Calculated properties

gaseous P(OH)3⁺, doublet, cation of: trihydroxyphosphine by ωB97X-D3(BJ) => distance between the central P atom and a coordinating O atom 1.553 Å, O–P–O angle 108 deg
intermediate in the aqueous cleavage of the P-O bond of PO(OH)2-OPO(OH)2 (a cluster model of phosphosilicate glass) by F⁻, 3 further explicit waters, etchant at 1 mol/L, associative path; at this point: adduct by B3LYP-D4/C-PCM => P–O distance to the leaving group 1.820 Å, new P–F bond length 1.702 Å, angle between the newly formed bond and the leaving-group bond 171 deg
first transition state in the aqueous cleavage of the P-O bond of PO(OH)2-OSi(OH)3 (a cluster model of phosphosilicate glass) by HF with H3O⁺, 3 further explicit waters, etchant at 1 mol/L, its parts already together, associative path; at this point: P-F forms and H transfer by B3LYP-D4/C-PCM => P–O distance to the leaving group 1.567 Å, absolute value of the imaginary frequency 162 1/cm, interatomic distance r(P-F) for the developing bond 2.015 Å, angle between the forming bond and the leaving-group bond 83 deg
the second transition state in the aqueous cleavage of the P-O bond of PO(OH)2-OPO(OH)2 (a cluster model of phosphosilicate glass) by acid hydrolysis with H3O⁺, 3 further explicit waters, etchant at 1 mol/L, associative path; at this point: P-O breaks and 3 H transfers by B3LYP-D4/C-PCM => P–O distance to the leaving group 2.128 Å, absolute value of the imaginary frequency 201 1/cm
gaseous POI, name: iodooxophosphorus by ωB97X-D3(BJ) => P–O interatomic distance 1.461 Å, P–I interatomic distance 2.441 Å, bond angle ∠(I–P–O) 109 deg
gaseous PO, name: phosphorus monoxide by ωB97X-D3(BJ) => P–O interatomic distance 1.473 Å
gaseous P(OH)⁺, doublet, cation of: hydroxophosphorus by ωB97X-D3(BJ) => P–O interatomic distance 1.530 Å
gaseous PO2Cl⁻, doublet, anion of: chlorodioxophosphorus by ωB97X-D3(BJ) => distance between the central P atom and a coordinating O atom 1.490 Å, P–Cl interatomic distance 2.205 Å, bond angle ∠(Cl–P–O) 106 deg, O–P–O angle 125 deg